Simulation summary

perovskite CaTiO3 in Pnma / DFT (r2SCAN) / mass density 4.05 g/cm3 / cohesion energy 6.51 eV/atom [measured: density = 4.03 g/cm³ (orthorhombic perovskite, from X-ray cell)]
rhombohedral Hg4ZnS5 in R3m / r²SCAN+rVV10 / mass density 7.03 g/cm3 / ΔE vs. competing phases 59 meV/atom / cohesion energy 2.31 eV/atom
CuHgS2 in I-42d / hybrid DFT (HSE06) / mass density 6.40 g/cm3 / ΔE vs. competing phases 127 meV/atom
ZnAl2GeN4 in I-42m / DFT (r2SCAN) / mass density 4.73 g/cm3 / ΔE vs. competing phases 9 meV/atom
Li6Mg3Tl in P21/m / DFT (r2SCAN) / mass density 2.69 g/cm3 / ΔE vs. competing phases 29 meV/atom / cohesion energy 1.78 eV/atom / N(EF) 0.35 per eV per atom
LaRh3P in P4mm / DFT (r2SCAN) / mass density 9.17 g/cm3 / ΔE vs. competing phases -45 meV/atom / cohesion energy 5.74 eV/atom / N(EF) 0.55 per eV per atom
aragonite CaCO3 / DFT (r2SCAN) / mass density 2.96 g/cm3 / ΔE vs. competing phases -223 meV/atom / cohesion energy 6.08 eV/atom [measured: density = 2.93 g/cm³ (aragonite, mineral specific gravity); CaCO3 (R-3c): cohesive energy = 2849.3 kJ/mol (298 K, standard enthalpy of atomisation)]
cubic Ca3Bi2Ge3O12 in Ia-3d / DFT (r2SCAN) / mass density 5.76 g/cm3 / ΔE vs. competing phases 35 meV/atom / cohesion energy 5.02 eV/atom
tetragonal Rb2BaBr4 in I-42d / r²SCAN+rVV10 / mass density 4.24 g/cm3 / ΔE vs. competing phases -3 meV/atom / cohesion energy 3.64 eV/atom
monoclinic RbSm(CO3)2 in C2/c / r²SCAN+rVV10 / mass density 4.28 g/cm3 / ΔE vs. competing phases -42 meV/atom
orthorhombic Sc2Se3 in Pnma / r²SCAN+rVV10 / mass density 4.82 g/cm3 / ΔE vs. competing phases 93 meV/atom / cohesion energy 5.19 eV/atom [measured: Sc2Se3 (Fddd): cohesive energy = 4.91 eV per atom (heats of formation); Sc2Se3 (Sc2S3 type, orthorhombic, Fddd): density = 4.55 g/cm³ (298 K)]
CaY6Te8 in Fm-3m / r²SCAN+rVV10 / mass density 5.73 g/cm3 / ΔE vs. competing phases 24 meV/atom / cohesion energy 4.87 eV/atom / N(EF) 0.32 per eV per atom
rhombohedral Dy3CrO6 in R-3 / r²SCAN+U / mass density 7.88 g/cm3 / ΔE vs. competing phases 31 meV/atom
Cr5Si in Cmmm / DFT (r2SCAN) / mass density 6.50 g/cm3 / ΔE vs. competing phases 44 meV/atom / cohesion energy 3.75 eV/atom / N(EF) 0.78 per eV per atom
perovskite ScVO3 / r²SCAN+U / mass density 4.62 g/cm3 / ΔE vs. competing phases 35 meV/atom
rhombohedral Sm6SbO12 in R-3 / DFT (r2SCAN) / mass density 7.26 g/cm3 / ΔE vs. competing phases 26 meV/atom
cubic TiMo in Pm-3m / DFT (r2SCAN) / mass density 7.62 g/cm3 / ΔE vs. competing phases 115 meV/atom / cohesion energy 5.16 eV/atom / N(EF) 1.81 per eV per atom
CsBeSbSe3 in Cmc21 / r²SCAN+rVV10 / mass density 4.84 g/cm3 / ΔE vs. competing phases 54 meV/atom / cohesion energy 3.42 eV/atom
orthorhombic LaCu2Ga5 in Immm / DFT (r2SCAN) / mass density 7.29 g/cm3 / ΔE vs. competing phases 49 meV/atom / N(EF) 0.25 per eV per atom
Ga2Si2O7 in P21/c / DFT (r2SCAN) / mass density 4.23 g/cm3 / ΔE vs. competing phases 32 meV/atom / cohesion energy 5.70 eV/atom
orthorhombic BaAu2SnS4 in C2221 / r²SCAN+rVV10 / mass density 6.40 g/cm3 / ΔE vs. competing phases -11 meV/atom / cohesion energy 4.09 eV/atom [measured: density = 6.34 g/cm³ (orthorhombic, calculated from lattice parameters)]
Mg3V2O8 in Cmce / DFT (r2SCAN) / mass density 3.52 g/cm3 / ΔE vs. competing phases -28 meV/atom / cohesion energy 5.70 eV/atom [measured: density = 3.473 g/cm³ (orthorhombic, calculated from unit cell, X-ray)]
alpha-BeSO4 / r²SCAN+rVV10 / mass density 2.58 g/cm3 / ΔE vs. competing phases -174 meV/atom / cohesion energy 5.08 eV/atom [measured: density = 2.443 g/cm³ (tetragonal)]
hexagonal Y3Al in P63/mmc / DFT (r2SCAN) / mass density 4.42 g/cm3 / ΔE vs. competing phases 43 meV/atom / cohesion energy 4.20 eV/atom / N(EF) 0.92 per eV per atom